Formula; Space group; Case; Functional; Energy relative to the unstrained cell [meV/atom]; Shear stress [GPa]
Pb2Hg3SeTe4; Imm2; +2.4% shear strain between [001] and [100]; DFT (PBEsol); 0.418; 0.161